[HISS] O_i near the a-HfO2/a-In3GaZn2O8 interface, 5.4 Å into the amorphous In3GaZn2O8 from interface 2, bonded to 2 O at charge +2, bonded to 2 In + 1 Zn at charge -2 (remark: one site in one model; includes a wider rearrangement of the stack; the defect moves or rebonds away from this site; not converged with the cell's size; its depth differs with its charge; the same calculation in HSE06 missed its lab check): effective correlation energy U (charge 0) = 1.19 eV, effective correlation energy U (charge -1) = -0.90 eV
[r²SCAN] interstitial H near the interface of Hf0.5Zr0.5O2/SiO2 on Si(001), 2.3 Å into the amorphous Hf0.5Zr0.5O2 from interface 2, the first interface of SiO2 with Hf0.5Zr0.5O2, bonded to 1 O at charge +1, bonded to 2 Hf at charge -1 (remark: one site in one model; includes a wider rearrangement of the stack; the H stays a proton, with its electrons on the stack's own atoms; not converged with the cell's size; the same calculation in HSE06 missed its lab check): effective correlation energy U (charge 0) = -1.68 eV
[HISS] N on O's site near the interface of Al2O3 on Al0.25Ga0.75N(0001), 1.7 Å into the amorphous Al2O3 from interface 2, the N face, (000-1), of Al0.25Ga0.75N against Al2O3, at a site bonded to 3 Al (remark: one site in one model; includes a wider rearrangement of the stack; not converged with the cell's size; the same calculation in HSE06 missed its lab check): effective correlation energy U (charge +2) = 1.28 eV, effective correlation energy U (charge +1) = -0.78 eV
[TASK] H_i near the SiO2/4H-SiC(11-20) interface, 4.3 Å into the amorphous SiO2 from interface 1, bonded to 1 O at charge +1, bonded to 1 Si at charge -1 (remark: one site in one model; its rebonding leaves an atom further out short of a bond; the H stays a proton, with its electrons on the stack's own atoms; not converged with the cell's size; the same calculation in HSE06 missed its lab check): effective correlation energy U (charge 0) = -0.86 eV
[TASK] oxygen vacancy near the interface of silicon (111) with SiO2, 2.4 Å into the amorphous SiO2 from interface 1, at a site bonded to 2 Si (remark: one site in one model; the carrier is trapped on other atoms nearby; its rebonding leaves an atom further out short of a bond; the same calculation in HSE06 missed its lab check): effective correlation energy U (charge +1) = -1.38 eV
[HISS] near-interface Zn_Hf in an a-HfO2/a-InGa3Zn2O8 stack, 0.1 Å into the amorphous InGa3Zn2O8 from interface 1, at a site bonded to 6 O (remark: one site in one model; includes a wider rearrangement of the stack; not converged with the cell's size; its depth differs with its charge; the same calculation in HSE06 missed its lab check): effective correlation energy U (charge -1) = -0.13 eV
[TASK] O_i near the a-Al2O3/a-In3GaZn2O8 interface, 6.2 Å into the amorphous In3GaZn2O8 from interface 2, bonded to 1 In + 2 O at charge +2, bonded to 2 In + 1 Zn at charge -2 (remark: one site in one model; not converged with the cell's size; the same calculation in HSE06 missed its lab check): effective correlation energy U (charge +1) = 0.27 eV
[HSE06] Ga vacancy near the Al2SiO5/GaN(0001) interface, 4.1 Å into the GaN from interface 2, the N face, (000-1), of GaN against Al2SiO5, at a site bonded to 4 N (remark: one site in one model; a nearby site is lower; a lower state of another sort isn't counted; this method missed its lab check): effective correlation energy U (charge -2) = 0.37 eV
[r²SCAN] interstitial H near the interface of ZrO2/SiO2 on Si(001), 2.1 Å into the amorphous SiO2 from interface 2, the first interface of SiO2 with ZrO2, bonded to 1 O at charge +1, bonded to 1 Zr at charge -1 (remark: one site in one model; the same calculation in HSE06 missed its lab check): effective correlation energy U (charge 0) = -3.97 eV
[TASK] As-vacancy defect near the interface of pseudomorphically strained In0.5Al0.5As on In0.5Ga0.5As(001), 3.7 Å into the In0.5Ga0.5As from interface 1, at a site bonded to 2 Ga + 2 In (remark: one site in one model; the same calculation in HSE06 missed its lab check): effective correlation energy U (charge +2) = -0.52 eV, effective correlation energy U (charge +1) = 1.48 eV
[r²SCAN] H_i near the SiO2/Si0.75Ge0.25(001) interface, Si0.75Ge0.25 strained to Si, 1.0 Å into the amorphous SiO2 from interface 2, bonded to 1 O at charge +1, bonded to 1 Si at charge -1 (remark: one site in one model; its rebonding leaves an atom further out short of a bond; the same calculation in HSE06 missed its lab check): effective correlation energy U (charge 0) = 0.19 eV
[r²SCAN] O vacancy near the interface of orthorhombic HfO2(100) on amorphous Al2O3, 0.1 Å into the amorphous Al2O3 from interface 2, at a site bonded to 2 Al + 2 Hf (remark: one site in one model; a lower structure may be missing; the same calculation in HSE06 missed its lab check): effective correlation energy U (charge +1) = -0.19 eV
[r²SCAN] oxygen interstitial (O_i) in a-In-Ga-Zn-O with In:Ga:Zn = 2:1:2, at a site where it rests at charge 0 as a peroxide ion, with O bonded to Ga at 1.88 Å, In at 2.24 Å, and O bonded to In at 2.19 Å, In at 2.24 Å (remark: a learned potential made the glass; not checked against measurements, and a related check on crystals missed; a single hole may be bound too weakly; one site in one model; includes a lasting rearrangement of the glass; a lower form of another sort isn't counted): effective correlation energy U = -0.51 eV
[HSE06+D3(BJ)] H interstitial near the amorphous HfO2/monolayer WSe2 interface, 0.3 Å into the monolayer WSe2 from interface 1, bonded to 1 O at charge +1, bonded to 1 Hf at charge -1 (remark: one site in one model; this method missed its lab check): effective correlation energy U (charge 0) = -3.20 eV
[HSE06] V_Ge near the GeO2/Ge(001) interface, 3.5 Å into the Ge from interface 1, at a site bonded to 4 Ge (remark: one site in one model; a nearby site is lower; a lower state of another sort isn't counted; not converged with the cell's size; this method missed its lab check): effective correlation energy U (charge 0) = 0.31 eV, effective correlation energy U (charge -1) = 0.29 eV, effective correlation energy U (charge -2) = 0.55 eV
[HSE06] interstitial hydrogen near the Si3N4/Si(001) heterointerface, 0.4 Å into the amorphous Si3N4 from interface 1, bonded to 1 N at charge +1, bonded to 1 Si at charge -1 (remark: one site in one model; its rebonding leaves an atom further out short of a bond; its depth differs with its charge; this method missed its lab check): effective correlation energy U (charge 0) = -1.39 eV